Simulation summary

r²SCAN gives AgCa₂CuLa₂Pd₂ (Cm) a shortest center-to-vertex distance in the Ca coordination polyhedron of 3.065 Å and a longest Ca bond length in the first coordination shell of 3.180 Å.
r²SCAN predicts that CaFeOTe (P2₁/m) has a shortest center-to-vertex distance in the Ca coordination polyhedron of 2.320 Å and a longest Ca bond length in the first coordination shell of 2.320 Å.
r²SCAN gives CaGa₄O₇ (C2/c) a shortest center-to-vertex distance in the Ca coordination polyhedron of 2.317 Å and a longest Ca bond length in the first coordination shell of 2.354 Å.
r²SCAN predicts that Ca₂CuF₈ (C2/m) has a shortest center-to-vertex distance in the Ca coordination polyhedron of 2.243 Å and a longest Ca bond length in the first coordination shell of 2.468 Å.